Calculated properties

When GaSb at +1.6% strain is calculated with VASP (HSE06, coarse mesh), the radiative recombination coefficient B is 2.03 10⁻¹⁰ cm³/s, the log₁₀ Cp (direct Auger) is -28.08 cm⁶/s and the lowest indirect valley (X or L) energy above the direct valley is 0.274 eV.